Computed values

LiF(100)/BaZnF₄(010) interface; r2SCAN+rVV10 with HSE06 band edges; valence band lineup (LiF measured from BaZnF₄): -0.240 eV; conduction band lineup (LiF measured from BaZnF₄): 4.44 eV